Relaxed structures from a DFT study of vanadium on W's site in free-standing monolayer WSi2N4

They can include metastable forms and reference structures, such as a clean host or a free molecule. Learned potentials proposed many of the starting structures, and made any amorphous part.

A slab (N144Si72VW35, charge -2, net moment 1 μB), relaxed in r2SCAN+rVV10:
252
Lattice="17.354 0 0 -8.677 15.029 0 0 0 23" pbc="T T F"
N 1.445 0.834 8.021
N 4.338 0.835 8.015
N 7.23 0.835 8.015
N 10.123 0.835 8.015
N 13.015 0.835 8.016
N 15.908 0.834 8.021
N 0 3.335 8.021
N 2.892 3.34 8.016
N 5.784 3.34 8.016
N 8.677 3.34 8.016
N 11.569 3.34 8.016
N 14.461 3.339 8.016
N -1.446 5.844 8.015
N 1.445 5.843 8.015
N 4.338 5.844 8.015
N 7.23 5.844 8.016
N 10.123 5.844 8.016
N 13.015 5.844 8.016
N -2.893 8.349 8.015
N 0 8.349 8.015
N 2.892 8.349 8.015
N 5.784 8.349 8.015
N 8.677 8.349 8.016
N 11.569 8.349 8.015
N -4.34 10.855 8.015
N -1.447 10.854 8.015
N 1.446 10.854 8.015
N 4.339 10.855 8.015
N 7.231 10.854 8.015
N 10.123 10.854 8.015
N -5.79 13.362 8.021
N -2.894 13.359 8.015
N -0.001 13.359 8.015
N 2.893 13.359 8.015
N 5.789 13.361 8.021
N 8.677 13.36 8.021
Si 2.886 1.667 8.525
Si 5.781 1.668 8.523
Si 8.677 1.669 8.522
Si 11.572 1.668 8.523
Si 14.467 1.666 8.525
Si -1.443 4.17 8.525
Si 1.443 4.17 8.525
Si 4.335 4.173 8.523
Si 7.229 4.174 8.522
Si 10.124 4.174 8.522
Si 13.018 4.173 8.523
Si -2.892 6.678 8.522
Si 0 6.677 8.522
Si 2.891 6.678 8.522
Si 5.783 6.68 8.522
Si 8.677 6.681 8.522
Si 11.57 6.68 8.522
Si -4.34 9.186 8.522
Si -1.447 9.184 8.521
Si 1.446 9.184 8.521
Si 4.339 9.186 8.522
Si 7.231 9.188 8.523
Si 10.122 9.188 8.523
Si -5.788 11.694 8.525
Si -2.895 11.69 8.522
Si 0 11.689 8.521
Si 2.894 11.69 8.522
Si 5.787 11.694 8.525
Si 8.677 11.696 8.525
Si -4.345 14.194 8.525
Si -1.449 14.194 8.522
Si 1.448 14.194 8.522
Si 4.344 14.194 8.525
Si 0 1.661 8.556
Si -7.239 14.198 8.556
Si 7.238 14.198 8.555
N -4.339 9.186 10.25
N -1.448 9.184 10.25
N 1.447 9.184 10.25
N 0 11.69 10.25
N -1.448 14.193 10.25
N 0 1.65 10.271
N 2.889 1.668 10.25
N 5.785 1.668 10.251
N 8.677 1.671 10.25
N 11.568 1.668 10.251
N 14.464 1.668 10.25
N -1.446 4.172 10.251
N 1.445 4.172 10.251
N 4.337 4.176 10.251
N 7.229 4.174 10.25
N 10.124 4.174 10.25
N 13.016 4.176 10.251
N -2.891 6.679 10.25
N 0 6.681 10.25
N 2.89 6.679 10.25
N 5.785 6.679 10.25
N 8.677 6.681 10.25
N 11.568 6.679 10.25
N 4.338 9.186 10.25
N 7.229 9.184 10.251
N 10.124 9.184 10.251
N -5.787 11.691 10.251
N -2.891 11.688 10.25
N 2.89 11.688 10.25
N 5.786 11.691 10.251
N 8.677 11.692 10.25
N -7.248 14.204 10.27
N -4.342 14.195 10.251
N 1.447 14.193 10.25
N 4.341 14.194 10.251
N 7.247 14.204 10.27
V 0 0 11.5
W 2.877 0 11.5
W 5.781 -0.001 11.5
W 8.677 -0.001 11.5
W 14.476 0 11.5
W -1.439 2.491 11.5
W 1.439 2.491 11.5
W 4.334 2.502 11.5
W 7.23 2.504 11.5
W 10.124 2.504 11.5
W 13.019 2.502 11.5
W -2.89 5.007 11.5
W 0 5.007 11.5
W 2.889 5.007 11.5
W 5.783 5.009 11.5
W 8.677 5.01 11.5
W 11.57 5.009 11.5
W -4.338 7.515 11.5
W -1.446 7.514 11.5
W 1.446 7.514 11.5
W 4.338 7.515 11.5
W 7.23 7.516 11.5
W 10.123 7.515 11.5
W -5.786 10.023 11.5
W -2.893 10.02 11.5
W 0 10.019 11.5
W 2.892 10.02 11.5
W 5.785 10.023 11.5
W 8.677 10.024 11.5
W -7.239 12.537 11.5
W -4.341 12.525 11.5
W -1.447 12.524 11.5
W 1.446 12.524 11.5
W 4.34 12.525 11.5
W 7.238 12.537 11.5
W 2.896 15.027 11.5
N 0 1.65 12.729
N 2.889 1.668 12.749
N 5.785 1.668 12.749
N 8.677 1.671 12.75
N 11.568 1.668 12.749
N 14.464 1.668 12.75
N -1.446 4.172 12.749
N 1.445 4.172 12.749
N 4.337 4.176 12.749
N 7.229 4.174 12.75
N 10.124 4.174 12.75
N 13.016 4.176 12.749
N -2.891 6.679 12.75
N 0 6.681 12.75
N 5.785 6.679 12.75
N 8.677 6.681 12.75
N 11.568 6.679 12.75
N -4.339 9.186 12.75
N 4.338 9.186 12.75
N 7.229 9.184 12.749
N 10.124 9.184 12.749
N -5.787 11.691 12.749
N -2.891 11.688 12.75
N 2.89 11.688 12.75
N 5.786 11.691 12.749
N 8.676 11.692 12.749
N -7.248 14.204 12.729
N -4.341 14.195 12.749
N -1.448 14.193 12.75
N 1.447 14.193 12.75
N 4.341 14.194 12.749
N 7.247 14.204 12.729
N 2.89 6.679 12.75
N -1.448 9.184 12.75
N 1.447 9.184 12.75
N 0 11.69 12.75
Si -0.001 1.661 14.444
Si -7.239 14.198 14.444
Si 7.238 14.198 14.444
Si 2.886 1.667 14.475
Si 5.781 1.668 14.477
Si 8.677 1.669 14.478
Si 11.572 1.668 14.477
Si 14.467 1.666 14.475
Si -1.443 4.169 14.475
Si 1.443 4.169 14.475
Si 4.335 4.173 14.477
Si 7.229 4.174 14.478
Si 10.124 4.174 14.478
Si 13.018 4.173 14.477
Si -2.892 6.678 14.478
Si 0 6.677 14.478
Si 2.891 6.678 14.478
Si 5.783 6.68 14.478
Si 8.677 6.681 14.478
Si 11.57 6.68 14.478
Si -4.34 9.186 14.478
Si -1.447 9.184 14.479
Si 1.446 9.184 14.479
Si 4.339 9.186 14.478
Si 7.231 9.188 14.477
Si 10.122 9.188 14.477
Si -5.788 11.694 14.475
Si -2.895 11.69 14.478
Si 0 11.689 14.479
Si 2.894 11.69 14.478
Si 5.787 11.695 14.475
Si 8.677 11.696 14.475
Si -4.345 14.194 14.475
Si -1.448 14.194 14.478
Si 1.448 14.194 14.478
Si 4.344 14.194 14.475
N 1.445 0.834 14.979
N 4.338 0.835 14.984
N 7.23 0.835 14.985
N 10.123 0.835 14.985
N 13.015 0.835 14.985
N 15.908 0.834 14.979
N -0.001 3.335 14.979
N 2.892 3.34 14.985
N 5.784 3.34 14.984
N 8.677 3.34 14.984
N 11.569 3.34 14.984
N 14.461 3.339 14.985
N -1.446 5.843 14.985
N 1.445 5.843 14.985
N 4.338 5.844 14.985
N 7.23 5.844 14.984
N 10.123 5.844 14.984
N 13.015 5.844 14.985
N -2.893 8.349 14.985
N 0 8.349 14.985
N 2.892 8.349 14.985
N 5.784 8.349 14.985
N 8.677 8.349 14.984
N 11.569 8.349 14.985
N -4.34 10.855 14.985
N -1.447 10.854 14.985
N 1.446 10.854 14.985
N 4.339 10.855 14.985
N 7.23 10.854 14.984
N 10.123 10.854 14.984
N -5.789 13.362 14.979
N -2.894 13.359 14.985
N 0 13.359 14.985
N 2.893 13.359 14.985
N 5.788 13.362 14.979
N 8.677 13.36 14.979

A slab (N144Si72VW35, net moment 1 μB), relaxed in rev-vdW-DF2:
252
Lattice="17.4433 0 0 -8.7216 15.1063 0 0 0 23" pbc="T T F"
N 1.452 0.838 8.018
N 4.36 0.84 8.01
N 7.268 0.84 8.01
N 10.176 0.84 8.01
N 13.083 0.84 8.012
N 15.991 0.838 8.017
N 0 3.35 8.021
N 2.907 3.356 8.011
N 5.814 3.357 8.01
N 8.722 3.357 8.01
N 11.629 3.357 8.01
N 14.537 3.356 8.012
N -1.453 5.872 8.011
N 1.453 5.872 8.011
N 4.361 5.874 8.01
N 7.268 5.875 8.01
N 10.175 5.875 8.01
N 13.082 5.874 8.01
N -2.907 8.392 8.009
N 0 8.392 8.009
N 2.908 8.392 8.009
N 5.815 8.393 8.01
N 8.722 8.393 8.009
N 11.629 8.393 8.009
N -4.362 10.911 8.009
N -1.454 10.91 8.009
N 1.454 10.91 8.009
N 4.363 10.911 8.01
N 7.269 10.911 8.011
N 10.175 10.911 8.01
N -5.82 13.431 8.019
N -2.909 13.429 8.009
N 0 13.428 8.009
N 2.909 13.429 8.011
N 5.82 13.431 8.02
N 8.722 13.43 8.016
Si 0 1.67 8.538
Si 2.902 1.676 8.508
Si 5.812 1.678 8.505
Si 8.722 1.678 8.506
Si 11.631 1.678 8.506
Si 14.541 1.676 8.509
Si -1.452 4.192 8.51
Si 1.452 4.192 8.51
Si 4.359 4.195 8.506
Si 7.268 4.196 8.505
Si 10.176 4.196 8.506
Si 13.084 4.195 8.506
Si -2.906 6.713 8.506
Si 0 6.712 8.505
Si 2.906 6.713 8.505
Si 5.814 6.714 8.505
Si 8.722 6.715 8.505
Si 11.629 6.714 8.505
Si -4.361 9.233 8.505
Si -1.454 9.232 8.505
Si 1.454 9.232 8.505
Si 4.362 9.233 8.505
Si 7.269 9.234 8.506
Si 10.175 9.234 8.505
Si 0 11.75 8.505
Si -5.817 11.753 8.507
Si -2.909 11.75 8.504
Si 2.909 11.75 8.505
Si 5.817 11.753 8.509
Si 8.722 11.755 8.507
Si -7.276 14.271 8.536
Si -4.365 14.268 8.507
Si -1.455 14.267 8.505
Si 1.455 14.267 8.505
Si 4.366 14.268 8.509
Si 7.276 14.271 8.537
N 5.814 1.678 10.249
N 8.722 1.678 10.249
N 4.36 4.196 10.25
N 7.268 4.196 10.249
N 10.176 4.196 10.25
N -2.907 6.714 10.25
N 0 6.715 10.249
N 2.907 6.714 10.249
N 5.814 6.714 10.249
N 8.722 6.714 10.249
N 11.629 6.714 10.249
N -4.36 9.232 10.249
N -1.453 9.232 10.249
N 1.453 9.232 10.249
N 4.36 9.232 10.249
N 7.268 9.233 10.25
N 10.176 9.233 10.249
N -2.906 11.749 10.248
N 0 11.749 10.249
N 2.906 11.749 10.249
N -1.454 14.267 10.249
N 1.454 14.267 10.249
N 0 1.657 10.275
N 2.902 1.676 10.252
N 11.63 1.678 10.251
N 14.541 1.676 10.253
N -1.452 4.195 10.253
N 1.451 4.195 10.253
N 13.084 4.196 10.25
N -5.815 11.751 10.251
N 5.814 11.752 10.252
N 8.722 11.756 10.251
N -7.288 14.278 10.274
N -4.363 14.266 10.251
N 4.362 14.266 10.253
N 7.289 14.279 10.274
V 0 0 11.5
W 5.813 0 11.499
W 8.722 -0.001 11.5
W 11.63 0 11.5
W -1.442 2.508 11.501
W 1.442 2.508 11.501
W 4.356 2.515 11.5
W 7.267 2.517 11.5
W 10.176 2.517 11.5
W 13.088 2.515 11.501
W -2.906 5.034 11.501
W 0 5.036 11.501
W 2.906 5.034 11.5
W 5.813 5.035 11.5
W 8.722 5.035 11.5
W 11.63 5.035 11.5
W -4.36 7.554 11.5
W -1.453 7.554 11.5
W 1.453 7.554 11.5
W 4.36 7.554 11.5
W 7.268 7.555 11.5
W 10.176 7.554 11.5
W -5.815 10.073 11.499
W -2.907 10.071 11.5
W 0 10.071 11.5
W 2.907 10.071 11.5
W 5.815 10.073 11.5
W 8.722 10.077 11.499
W -7.27 12.603 11.498
W -4.36 12.588 11.499
W -1.454 12.588 11.5
W 1.453 12.588 11.5
W 4.361 12.589 11.5
W 7.271 12.604 11.499
W -5.828 15.101 11.499
W 5.829 15.101 11.5
N 0 1.655 12.726
N 2.902 1.675 12.748
N 5.813 1.677 12.75
N 14.541 1.675 12.749
N -1.452 4.195 12.748
N 1.452 4.195 12.748
N 7.268 9.233 12.749
N 10.176 9.233 12.749
N -5.815 11.752 12.746
N 5.815 11.752 12.747
N 8.722 11.756 12.747
N -7.287 14.278 12.724
N -4.363 14.266 12.747
N 4.363 14.267 12.748
N 7.288 14.279 12.725
N 8.722 1.678 12.751
N 11.63 1.677 12.751
N 4.36 4.195 12.75
N 7.268 4.196 12.751
N 10.176 4.196 12.751
N 13.084 4.196 12.751
N -2.907 6.714 12.751
N 0 6.715 12.752
N 2.907 6.714 12.751
N 5.814 6.714 12.751
N 8.722 6.715 12.751
N 11.629 6.714 12.751
N -4.361 9.233 12.75
N -1.453 9.232 12.751
N 1.453 9.232 12.752
N 4.361 9.233 12.751
N -2.906 11.749 12.751
N 0 11.749 12.751
N 2.906 11.749 12.751
N -1.454 14.267 12.75
N 1.454 14.267 12.751
Si 0 1.67 14.464
Si 2.902 1.675 14.491
Si 5.812 1.678 14.494
Si 8.722 1.678 14.495
Si 11.631 1.678 14.495
Si 14.54 1.676 14.493
Si -1.452 4.192 14.492
Si 1.452 4.192 14.492
Si 4.359 4.195 14.494
Si 7.267 4.196 14.495
Si 10.176 4.196 14.495
Si 13.084 4.195 14.495
Si -2.907 6.713 14.495
Si 0 6.712 14.496
Si 2.907 6.713 14.495
Si 5.814 6.714 14.495
Si 8.722 6.715 14.495
Si 11.629 6.714 14.495
Si -4.362 9.233 14.494
Si -1.454 9.232 14.495
Si 1.454 9.232 14.496
Si 4.362 9.233 14.495
Si 7.269 9.234 14.493
Si 10.175 9.234 14.493
Si 0 11.75 14.495
Si -5.817 11.753 14.489
Si -2.909 11.75 14.494
Si 2.909 11.75 14.495
Si 5.818 11.754 14.491
Si 8.722 11.756 14.49
Si -7.275 14.272 14.461
Si -4.365 14.268 14.49
Si -1.455 14.267 14.494
Si 1.455 14.267 14.495
Si 4.365 14.268 14.492
Si 7.275 14.273 14.463
N 1.452 0.838 14.982
N 4.36 0.839 14.988
N 7.267 0.839 14.99
N 10.176 0.84 14.991
N 13.084 0.839 14.99
N 15.991 0.839 14.984
N 0 3.35 14.981
N 2.907 3.356 14.989
N 5.814 3.357 14.99
N 8.722 3.357 14.991
N 11.629 3.357 14.991
N 14.536 3.355 14.99
N -1.454 5.872 14.991
N 1.453 5.872 14.99
N 4.361 5.874 14.991
N 7.268 5.875 14.99
N 10.175 5.875 14.99
N 13.082 5.874 14.991
N -2.908 8.393 14.99
N 0 8.392 14.991
N 2.908 8.392 14.991
N 5.815 8.393 14.99
N 8.722 8.393 14.989
N 11.628 8.393 14.989
N -4.363 10.912 14.989
N -1.454 10.911 14.991
N 1.454 10.911 14.991
N 4.363 10.912 14.99
N 7.269 10.912 14.987
N 10.175 10.912 14.987
N -5.82 13.431 14.978
N -2.909 13.429 14.989
N 0 13.428 14.991
N 2.909 13.429 14.99
N 5.82 13.432 14.98
N 8.722 13.431 14.982

A slab (N144Si72VW35, charge -1), relaxed in rev-vdW-DF2:
252
Lattice="17.4433 0 0 -8.7216 15.1063 0 0 0 23" pbc="T T F"
N 1.452 0.838 8.007
N 4.36 0.839 8.003
N 7.268 0.839 8.004
N 10.176 0.839 8.004
N 13.083 0.839 8.004
N 15.991 0.838 8.008
N 0 3.351 8.01
N 2.907 3.356 8.003
N 5.814 3.357 8.004
N 8.722 3.357 8.004
N 11.629 3.357 8.004
N 14.536 3.356 8.004
N -1.453 5.873 8.004
N 1.453 5.873 8.004
N 4.361 5.874 8.004
N 7.268 5.875 8.004
N 10.175 5.875 8.004
N 13.082 5.874 8.004
N -2.908 8.392 8.004
N 0 8.392 8.003
N 2.907 8.392 8.004
N 5.815 8.393 8.004
N 8.722 8.393 8.004
N 11.629 8.393 8.004
N -4.362 10.911 8.003
N -1.454 10.91 8.003
N 1.454 10.91 8.003
N 4.362 10.911 8.003
N 7.269 10.911 8.003
N 10.175 10.911 8.003
N -5.82 13.431 8.009
N -2.909 13.428 8.003
N 0 13.428 8.003
N 2.909 13.428 8.003
N 5.82 13.431 8.009
N 8.722 13.429 8.006
Si 0 1.669 8.538
Si 2.901 1.675 8.509
Si 5.811 1.677 8.507
Si 8.722 1.677 8.507
Si 11.632 1.677 8.507
Si 14.542 1.675 8.51
Si -1.451 4.191 8.509
Si 1.451 4.191 8.509
Si 4.358 4.194 8.507
Si 7.267 4.195 8.507
Si 10.176 4.196 8.507
Si 13.085 4.194 8.507
Si -2.906 6.712 8.507
Si 0 6.711 8.506
Si 2.906 6.712 8.506
Si 5.813 6.714 8.507
Si 8.722 6.715 8.507
Si 11.63 6.714 8.507
Si -4.362 9.234 8.506
Si -1.454 9.232 8.506
Si 1.454 9.232 8.506
Si 4.361 9.234 8.506
Si 7.268 9.235 8.507
Si 10.175 9.235 8.507
Si 0 11.75 8.506
Si -5.818 11.755 8.509
Si -2.91 11.751 8.506
Si 2.909 11.751 8.506
Si 5.818 11.755 8.509
Si 8.722 11.757 8.509
Si -7.276 14.272 8.538
Si -4.367 14.267 8.509
Si -1.456 14.267 8.506
Si 1.456 14.267 8.506
Si 4.367 14.267 8.509
Si 7.276 14.272 8.537
N 2.903 1.676 10.248
N 5.813 1.678 10.247
N 8.722 1.678 10.248
N 11.63 1.678 10.248
N 14.54 1.676 10.248
N -1.452 4.193 10.249
N 1.451 4.193 10.249
N 4.359 4.196 10.248
N 7.268 4.196 10.248
N 10.176 4.196 10.248
N 13.084 4.195 10.248
N -2.906 6.713 10.248
N 0 6.714 10.247
N 2.906 6.713 10.248
N 5.814 6.714 10.248
N 8.722 6.714 10.248
N 11.629 6.714 10.248
N -4.361 9.233 10.247
N -1.453 9.232 10.247
N 1.454 9.232 10.247
N 4.361 9.233 10.247
N 7.268 9.233 10.248
N 10.175 9.233 10.247
N -2.907 11.749 10.247
N 0 11.749 10.247
N 2.907 11.75 10.247
N -5.816 11.753 10.248
N 5.816 11.753 10.248
N 8.722 11.754 10.247
N -4.365 14.267 10.248
N -1.454 14.267 10.247
N 1.455 14.267 10.247
N 4.365 14.267 10.248
N 0 1.653 10.267
N -7.29 14.28 10.267
N 7.29 14.28 10.267
V 0 0 11.5
W 5.81 -0.001 11.5
W 8.722 -0.001 11.5
W 11.633 -0.001 11.5
W -1.443 2.503 11.5
W 1.442 2.503 11.5
W 4.356 2.515 11.5
W 7.267 2.517 11.5
W 10.177 2.517 11.5
W 13.087 2.515 11.5
W -2.905 5.032 11.5
W 0 5.032 11.5
W 2.904 5.032 11.5
W 5.813 5.035 11.5
W 8.722 5.035 11.5
W 11.631 5.035 11.5
W -4.36 7.554 11.5
W -1.453 7.553 11.5
W 1.453 7.553 11.5
W 4.36 7.554 11.5
W 7.268 7.555 11.5
W 10.176 7.555 11.5
W -5.816 10.075 11.5
W -2.907 10.072 11.5
W 0 10.071 11.5
W 2.908 10.072 11.5
W 5.816 10.075 11.5
W 8.722 10.077 11.5
W -7.275 12.606 11.499
W -4.363 12.59 11.5
W -1.454 12.588 11.5
W 1.454 12.589 11.5
W 4.363 12.59 11.5
W 7.275 12.606 11.5
W -5.833 15.104 11.499
W 5.833 15.104 11.5
N -0.001 1.653 12.733
N -7.29 14.28 12.732
N 7.29 14.28 12.732
N 2.903 1.675 12.752
N 5.813 1.677 12.752
N 8.722 1.678 12.752
N 11.63 1.678 12.753
N 14.54 1.676 12.753
N -1.452 4.192 12.752
N 1.451 4.193 12.752
N 4.359 4.195 12.753
N 7.268 4.196 12.752
N 10.176 4.196 12.752
N 13.084 4.195 12.753
N -2.906 6.713 12.753
N 0 6.714 12.753
N 2.906 6.713 12.753
N 5.814 6.714 12.752
N 8.722 6.714 12.752
N 11.629 6.714 12.752
N -4.361 9.233 12.753
N -1.454 9.232 12.753
N 1.454 9.232 12.753
N 4.361 9.233 12.753
N 7.268 9.233 12.752
N 10.175 9.233 12.752
N -2.907 11.749 12.753
N 0 11.749 12.753
N 2.907 11.75 12.753
N -5.816 11.753 12.751
N 5.816 11.753 12.752
N 8.722 11.755 12.752
N -4.365 14.267 12.751
N -1.455 14.267 12.753
N 1.455 14.267 12.753
N 4.365 14.267 12.752
Si -0.001 1.669 14.462
Si 2.901 1.675 14.491
Si 5.811 1.677 14.493
Si 8.722 1.677 14.493
Si 11.632 1.677 14.493
Si 14.542 1.675 14.491
Si -1.451 4.19 14.491
Si 1.45 4.19 14.491
Si 4.358 4.194 14.493
Si 7.267 4.195 14.493
Si 10.177 4.195 14.493
Si 13.085 4.194 14.493
Si -2.906 6.712 14.494
Si 0 6.711 14.494
Si 2.906 6.712 14.494
Si 5.813 6.714 14.493
Si 8.722 6.715 14.493
Si 11.63 6.714 14.493
Si -4.361 9.234 14.494
Si -1.454 9.232 14.494
Si 1.454 9.232 14.494
Si 4.361 9.234 14.494
Si 7.268 9.235 14.493
Si 10.175 9.235 14.493
Si 0 11.75 14.494
Si -5.818 11.755 14.49
Si -2.909 11.751 14.494
Si 2.909 11.751 14.494
Si 5.818 11.756 14.491
Si 8.722 11.757 14.49
Si -7.276 14.272 14.461
Si -4.367 14.267 14.49
Si -1.456 14.267 14.494
Si 1.456 14.267 14.494
Si 4.367 14.268 14.491
Si 7.276 14.273 14.462
N 1.452 0.839 14.992
N 4.36 0.839 14.996
N 7.268 0.839 14.996
N 10.176 0.839 14.997
N 13.083 0.84 14.997
N 15.99 0.839 14.993
N -0.001 3.35 14.991
N 2.907 3.356 14.996
N 5.814 3.357 14.996
N 8.722 3.357 14.996
N 11.629 3.356 14.996
N 14.536 3.356 14.997
N -1.454 5.872 14.997
N 1.453 5.873 14.997
N 4.361 5.874 14.996
N 7.268 5.875 14.996
N 10.175 5.875 14.996
N 13.082 5.874 14.996
N -2.908 8.392 14.996
N 0 8.392 14.997
N 2.907 8.392 14.997
N 5.815 8.393 14.996
N 8.722 8.393 14.996
N 11.629 8.393 14.996
N -4.362 10.911 14.997
N -1.454 10.91 14.997
N 1.454 10.911 14.997
N 4.362 10.912 14.997
N 7.269 10.911 14.996
N 10.175 10.911 14.996
N -5.82 13.431 14.989
N -2.909 13.429 14.996
N 0 13.428 14.997
N 2.909 13.429 14.997
N 5.819 13.432 14.991
N 8.722 13.43 14.992
